{"compound": "titanium niobium vanadium nitride TiNbVN₃", "space_group": "#156", "system": "(112̄0) biaxial strain, ε∥ = +1.6%, ε⊥ = 0", "method": "DFT (PBE)", "average nearest-neighbor distance [Å]": 2.153, "distance from titanium to the closest atom in its first coordination shell [Å]": 2.181, "longest Ti bond length in the first coordination shell [Å]": 2.192}
{"compound": "PtCuAl2", "space_group": "P4mm", "system": "on the lattice of NiCuAl2", "method": "DFT (PBE)", "average nearest-neighbor distance [Å]": 2.489, "mean distance between the platinum site and the 10 closest atoms [Å]": 2.616}
{"compound": "platinum iridium germanide PtIrGe₂", "space_group": "#26", "system": "(001) biaxial strain, ε∥ = +1.6%, ε⊥ = 0", "method": "DFT (PBEsol)", "average nearest-neighbor distance [Å]": 2.482, "distance from iridium to the closest atom in its first coordination shell [Å]": 2.480, "longest Ir bond length in the first coordination shell [Å]": 3.131}
{"compound": "HgAsSe2", "space_group": "R-3m", "system": "on the lattice of HgSbSe2", "method": "DFT (PBE)", "average nearest-neighbor distance [Å]": 2.913, "mean distance between the arsenic site and the 6 closest atoms [Å]": 2.834}
{"compound": "natisite-type lithium titanium silicate", "system": "(001) biaxial strain, ε∥ = +1.5%, ε⊥ = 0", "method": "DFT (PBEsol)", "average nearest-neighbor distance [Å]": 1.756, "distance from silicon to the closest atom in its first coordination shell [Å]": 1.647, "longest Si bond length in the first coordination shell [Å]": 1.647}
{"compound": "hafnium tantalum nitride HfTaN₂", "space_group": "#160", "system": "in the HfZrN₂ lattice", "method": "DFT (PBEsol)", "average nearest-neighbor distance [Å]": 2.090, "mean distance between the tantalum site and the 4 closest atoms [Å]": 2.086}
{"compound": "molybdenum thallium telluride Mo₆TlTe₈", "space_group": "#148", "system": "in the Mo₆TlSe₈ lattice", "method": "r2SCAN meta-GGA", "average nearest-neighbor distance [Å]": 2.664, "mean first-shell distance ⟨R⟩ for the Te site [Å]": 2.729}
{"compound": "Bi₂Se₃ (bismuth(III) selenide)", "system": "2D sheet", "method": "DFT-LDA", "average nearest-neighbor distance [Å]": 2.862, "vertical distance between the top and bottom atoms [Å]": 6.943, "unit-cell parameter a [Å]": 4.070, "mean first-shell distance ⟨R⟩ for the Se site [Å]": 2.925}
{"compound": "In3GaAsSb3", "space_group": "Pmm2", "system": "+5.4% shear strain between [100] and [010]", "method": "r2SCAN meta-GGA", "average nearest-neighbor distance [Å]": 2.722, "distance from antimony to the closest atom in its first coordination shell [Å]": 2.685, "longest Sb bond length in the first coordination shell [Å]": 2.814}
{"compound": "lead oxide Pb₆O", "space_group": "#163", "system": "(0001) biaxial strain, ε∥ = -3%, ε⊥ = 0", "method": "DFT (PBEsol)", "average nearest-neighbor distance [Å]": 2.504, "distance from oxygen to the closest atom in its first coordination shell [Å]": 2.504, "longest O bond length in the first coordination shell [Å]": 2.504}
{"compound": "zirconium niobium oxide ZrNb₃O₈", "space_group": "#21", "system": "in the ZrTi₃O₈ lattice", "method": "DFT (PBEsol)", "average nearest-neighbor distance [Å]": 1.942, "mean distance between the niobium site and the 6 closest atoms [Å]": 1.973}
{"compound": "CrFeCN", "space_group": "#156", "system": "(0001) biaxial strain, ε∥ = -2.4%, ε⊥ = 0", "method": "DFT (PBE)", "average nearest-neighbor distance [Å]": 1.871, "distance from nitrogen to the closest atom in its first coordination shell [Å]": 1.869}